wurtzite InP by GFN1-xTB (tight binding) -> shear modulus (Hill average) 25.08 GPa, Young's modulus (Hill average) 66.97 GPa, elastic constant C11 102.4 GPa, elastic constant C12 53.18 GPa, elastic constant C13 43.25 GPa, elastic constant C33 126.8 GPa; vs lab value: InP (F-43m): Young's modulus = 89 GPa; InP (zincblende, F-43m): shear modulus = 36.5 GPa (isotropic polycrystal average)